[r2SCAN with a full core hole] InGaZnO₄ in a low-density amorphous state at 4.75 g/cm³, hydroxyl's O at interstitial H (charge +1) (remark: such values missed their lab check; a learned potential made the glass; some sites include a lasting rearrangement of the glass): site-averaged oxygen K-edge X-ray absorption onset for the 6 atoms bound to 1 indium and 2 zinc (taken at 0.25 Mb after 1 eV broadening and calibration to the experimental peak of ZnO) = 533.39 eV, centroid of the O K-edge X-ray absorption spectrum between 528 and 548 eV, broadened by 1 eV, aligned to the experimental peak of ZnO and averaged over 16 sites = 539.15 eV, spectral centre of mass of the O K-edge absorption (528 to 548 eV, 1 eV smearing, calibrated using the measured peak of ZnO, minimum among 16 sites) = 538.65 eV, max E_centroid across 16 sites for O K-edge XAS (528–548 eV, 1 eV broadening, calibrated on the measured ZnO peak) = 539.60 eV, 1-standard-deviation spread in the center of gravity of the O K-edge absorption spectrum over 16 sites = 0.31 eV, intensity-weighted mean energy of O K-edge absorption in the 528–548 eV range, averaged over the 3 sites where the absorber bonds to 2 In, with spectra broadened by 1 eV and calibrated to the measured peak of ZnO = 539.04 eV